crystal & system & method & remark & intrinsic coercive field from the path's steepest slope (forward) [MV/cm] & intrinsic coercive field from the path's steepest slope (backward) [MV/cm] \\
\hline
wurtzite Al₀.₇₅Sc₀.₂₅N with 16.7% Ga on the cation sublattice & (0001) layer under equibiaxial strain of 0%, one Al₂₈Sc₁₂Ga₈N₄₈ special quasi-random cell, domain-wall-free polarity inversion through the h-BN-like layered structure & r²SCAN+rVV10 & this method missed its lab check; real films switch at far lower fields & 28.5 & 28.2 \\
wurtzite AlN with 41.7% Sc on the cation sublattice & (0001) layer under equibiaxial strain of -3%, one Al₂₈Sc₂₀N₄₈ special quasi-random cell, domain-wall-free polarity inversion through the h-BN-like layered structure & PBEsol & the same calculation in r2SCAN+rVV10 missed its lab check; real films switch at far lower fields & 27.9 & 28.0 \\
Pca2₁ HfO₂ with 6.25% Ti on the cation sites & uniform cation-plane-crossing switching path through Pbcm (oxygen crosses), (111) film, ε_biax = -3%, one quasirandom Hf₃₀Ti₂O₆₄ cell & PBEsol & the same calculation in r2SCAN+rVV10 missed its lab check; real films switch at far lower fields & 17.3 & 15.7 \\
polar Pca2₁ phase of Hf₀.₅Zr₀.₅O₂ with 12.5 cat.% Y and 12.5 cat.% Nb & σ = 0, Hf₁₂Zr₁₂Y₄Nb₄O₆₄ SQS (one configuration), homogeneous P reversal through P4_2/nmc & r²SCAN+rVV10 & this method missed its lab check; real films switch at far lower fields & 8.4 & 10.0 \\
polar o-Hf₀.₅Zr₀.₅O₂ with 6.25% of the cations replaced by Sc and 1.56% of the O sites left vacant as compensation & (001) epitaxial film, biaxial strain of -2%, alloy modelled by one Hf₁₅Zr₁₅Sc₂O₆₃ SQS, spatially uniform switching via a tetragonal structure & r²SCAN+rVV10 & this method missed its lab check; real films switch at far lower fields & 11.7 & 11.2 \\
polar orthorhombic (Pca21) Hf0.5Zr0.5O2 with Mg on 3.12% of the cation sites and compensating vacancies on 1.56% of the O sites & (001) film at -2% biaxial strain, one quasi-random Zr16Hf15MgO63 cell, uniform polarization reversal with the polar and spacer layers swapping roles & PBEsol & the same calculation in r2SCAN+rVV10 missed its lab check; real films switch at far lower fields & 11.1 & 9.6 \\
HfO₂ in the polar orthorhombic Pca2_1 structure with W replacing 6.25% of the cations and 3.12% of the cation sites left empty for charge compensation & zero stress, single Hf₂₉W₂O₆₄ SQS, homogeneous polarization switching via Pbcm, O ions crossing the cation planes & LDA & the same calculation in r2SCAN+rVV10 missed its lab check; real films switch at far lower fields & 20.5 & 22.2 \\
boron-doped wurtzite AlN, 16.7% of cation sites, column-ordered along the c direction & stress-free Al₄₀B₈N₄₈ supercell, coherent polarization reversal via the layered hexagonal structure & r2SCAN & the same calculation in r2SCAN+rVV10 missed its lab check; real films switch at far lower fields & 38.9 & 38.9 \\